Calculated properties

r2SCAN+rVV10 predicts that Rb3BaGd2Lu2O7N (space group Cm) has a largest local moment of 6.85 μB, a saturation magnetization of 0.00 T and a FM stabilisation energy against the most favourable competing order of -2 meV per magnetic atom.
r2SCAN predicts that SrCoGa6 (space group P4/mmm) has a modulus of elasticity in shear of 37 GPa and a modulus of elasticity of 97 GPa.